* Mg3Cd2BeZn2S8 (Cmm2): PBE electron band mass 0.22 m0
* Co₂SrAs₂ (I4/mmm): PBEsol mean atomic volume 17.6 Å^3/atom
* WTa (Cmmm): PBEsol (remark: doubtful: it includes the strain energy of another functional's geometry) enthalpy of formation -0.05 eV/atom
* CuCo₃WTa (R3m), neutral Cu on the W site, 24-atom simulation cell: LDA average outward movement of the atoms coordinating the defect site 0.000 Å, displacement d_max of the most displaced host atom 0.163 Å
* NbTiN₂ (I4₁/amd), (001) face, 10.7 Å thin film: r²SCAN mean nearest-neighbour (NN) spacing 2.106 Å, height difference between the highest and lowest nuclei in the film 8.935 Å, smallest interatomic separation 1.989 Å
* ZrWN2O2 (Pc), (010) surface, 15.3 Å film: PBE theoretical bandgap 1.71 eV
* Sb4AsTe4Br, neutral Sb vacancy (site 4 of 4) in a sheet, 20-atom cell, from the pure elements: PET-OMat-S+D3(BJ) (machine-learned potential) E_f 1.01 eV
* IrTiSi₂ (Pmc2₁), (010) face, 14.0 Å thin film: r²SCAN (remark: doubtful: it includes the strain energy of another functional's geometry) E_surf 1.63 J/m2
* ordered Mg₀.₄Cd₀.₂Zn₀.₄S (R3m), (112̄0) face, 3.9 Å thin film: PBE E_vac − E_VBM 6.11 eV
* platinous sulfide (P4₂/mmc), neutral Cu in an interstitial position, 32-atom supercell at -1% (001) epitaxial strain: GFN1-xTB (tight binding) theoretical E_LUMO − E_HOMO 0.000 eV
* indium monoantimonide, thin (100)-oriented layer, ~12 Å thick, outermost Sb replaced by N: rev-vdW-DF2 theoretical bandgap 0.00 eV
* ordered GaTe₀.₂₅Se₀.₇₅ (P3m1): PBEsol+D3 (remark: doubtful: it includes the strain energy of another functional's geometry) enthalpy of formation -0.48 eV/atom
* TaZrHf₂Se₈ (C2/m): PBE+D3(BJ) mean layer spacing 6.075 Å
* molybdenum(IV) selenide, neutral Mo on the Se site in a sheet, in-plane strain εxx = εyy = -1%, 36 atoms per cell: HSE06@PBE theoretical E_LUMO − E_HOMO 1.295 eV, total spin magnetic moment of the cell 2 μB, largest atomic spin magnetic moment 1.489 μB
* Al₂CuIr (Cmme), substitutional In impurity at the Al site (12-fold site), +1.2% biaxial strain in the (010) plane (indexed on the ordered cell), 1 in 16: PBEsol substitution energy 1.70 eV
* Ti₂CN (R3̄m), neutral N-site vacancy, relative to the pure elements, supercell of 28 atoms: PBEsol E_f 2.70 eV